Computed values

At the HSE06 level, langasite-type Ga$_5$La$_3$O$_{14}$Sn shows a theoretical energy gap of 5.20 eV. Experiment gives it a band gap of 4.6 eV (langasite family). At the r²SCAN+U level, tetragonal IrO$_{12}$Ti$_5$ (I4$_1$md) shows a formation energy per atom of -2.88 eV per atom. At the r²SCAN+rVV10 level, BaAl2Sb2 (P63/mmc) shows a rigidity modulus of 29 GPa and a Young modulus of 72 GPa. At the r2SCAN level, tetragonal AgBaLiS$_4$Si (I-4) shows a formation energy per atom of -1.33 eV per atom. At the r2SCAN level, the (0001) surface of Zr2CSb2 (P-3m1) shows a surface energy σ of 0.06 J m-2. At the HSE06 level, cubic AuCaSb (F-43m) shows a theoretical energy gap of 0.00 eV. According to r2SCAN, the (1 0 3) facet of tetragonal AlRe$_4$Ta$_3$ (I4/mmm) has a surface energy σ of 3.48 J m-2. At the r2SCAN level, monoclinic AuCsO$_{12}$U$_2$V$_2$ (Pc) shows a net spin moment of 0.00 Bohr magnetons per atom. At the r²SCAN+rVV10 level, monoclinic Cs$_3$Sb$_4$Sn$_2$Ta$_{18}$W$_{12}$ (C2/m) shows a net spin moment of 0.00 Bohr magnetons per atom. According to r²SCAN+U+rVV10, triclinic Cr$_2$CuNa$_2$O$_8$ (P-1) has a net spin moment of 0.00 Bohr magnetons per atom. According to r2SCAN, BaIrZn (P4/nmm) has a theoretical energy gap of 0.00 eV. At the HSE06 level, LuPaO4 (P4/mmm) shows an energy relative to competing phases of -119 meV atom⁻¹.